| crystal | symmetry | system | functional | remark | result |
|---|---|---|---|---|---|
| Cu on Si's site near the interface of pseudomorphic Si0.75Ge0.25 on Si(001) | - | d = 2.0 Å into Si from interface 1, 4 bonded Si neighbours | HSE06 | one site in one model | ε_vert(-1→-2) − E_VBM(Si₀.₇₅Ge₀.₂₅) 0.79 eV; lattice relaxation energy following the vertical -1 → -2 transition 0.11 eV; ε_vert(-2→-1) − E_VBM(Si₀.₇₅Ge₀.₂₅) 0.57 eV; lattice relaxation energy following the vertical -2 → -1 transition 0.12 eV; total mass-weighted displacement, -1/-2 1.9 amu^½ Å |
| 2H-AlN | - | Zn_Al–Zn_Al center, ground-state configuration in each charge state | HSE06 | not checked against measurements | Ω_rel for q = -1 with EF at the valence-band maximum 7.8 Å3; relaxation volume at charge -1, Fermi level at the bottom of the conduction band 0.9 Å3; biaxial strain coefficient of the formation energy ((001) plane, tensile strain positive) in charge state -1, Fermi energy at the valence-band maximum -290 meV/%; rate of change of the formation energy with uniaxial-stress tensile strain along [100], q = -1, Fermi energy at the valence band edge, lowest value over orientations -107 meV/%; maximum strain derivative of the defect formation energy over orientations, uniaxial tension along [100], charge state -1, Fermi level at the VBM -101 meV/% |
| bulk Ge (Fd-3m) containing Zn_Ge defects at a site fraction of 1.56% (6.8×10²⁰ cm⁻³) | - | non-SOC calculation, ordered array of neutral impurities, host at its undoped r2SCAN lattice constants, conduction band edge defined at L | r2SCAN | not checked against measurements | number of mobile holes per impurity atom 2 |
| reaction Mo((CH3)3CN)2Cl2* → Mo(CH3C(CH2)(CH3)N)((CH3)3CN)Cl2* + H* on Mo(110) precovered with 3.4 C2H5 per nm² | - | simulation cell of 1.75 nm² in the surface plane | r2SCAN+rVV10//rev-vdW-DF2 | the same calculation in rev-vdW-DF2 missed its lab check on clean surfaces' barriers | ETS relative to the gas-phase reactant -3.98 eV; difference in gas-referenced transition-state energy between the covered and clean surfaces (covered − clean) 1.41 eV |
| the gas-phase silylation Mo(N(CH3)2)4 + Si2H6 → Mo(N(CH3)2)3(SiH3) + SiH3N(CH3)2 | - | - | transition-state theory with Eckart tunneling on r2SCAN-D4//ωB97X-D3(BJ) | not checked against measurements; needs a change of spin, so may be far slower; another path may be far faster | log₁₀ k∞ at 100 °C (singlet PES, k∞ in cm³ molec⁻¹ s⁻¹) -25.5; log₁₀ k∞ at 200 °C (singlet PES, k∞ in cm³ molec⁻¹ s⁻¹) -23.4; log₁₀ k∞ at 300 °C (singlet PES, k∞ in cm³ molec⁻¹ s⁻¹) -22.0; log₁₀ k∞ at 400 °C (singlet PES, k∞ in cm³ molec⁻¹ s⁻¹) -21.0 |
| AlH2(acac) adsorbed on Al/Ru-terminated RuAl(110) | - | acac: acetylacetonate | detailed balance with unit sticking on r2SCAN+rVV10//rev-vdW-DF2 | the same calculation in rev-vdW-DF2 missed its lab check on binding energies; the slab's lower magnetic state isn't used | log10 k_des (s⁻¹) at 200 °C -26.7; log10 k_des (s⁻¹) at 300 °C -19.0; log10 k_des (s⁻¹) at 400 °C -13.6 |
| H₂O₂ on bare La₂O₃(0001) in its hexagonal polymorph | - | undissociated, 0.83 molecules/nm² | r2SCAN+rVV10 | at best metastable, as a reacted form is lower in r2SCAN+rVV10 | min. d(O–La), adsorbate O to surface La 2.71 Å; min. d(H–La), adsorbate H to surface La 2.58 Å; shortest H-bond length, O-H···O, measured from the adsorbate's H to the acceptor O 1.56 Å; largest change in O–H bond distance upon adsorption 0.057 Å; largest O-O bond length change upon adsorption 0.012 Å |
| 4H-SiC | P6₃mc | Ti_Si–O_C center, 4H, charge state +1, S = 1/2, hexagonal C and quasi-cubic Si sites, approximately Cs symmetry | DD-PBE0 on HSE06 geometries | - | sum of C atomic spin populations 0.04 electrons; sum of O atomic spin populations 0.04 electrons; sum of Si atomic spin populations 0.10 electrons; sum of Ti atomic spin populations 0.82 electrons |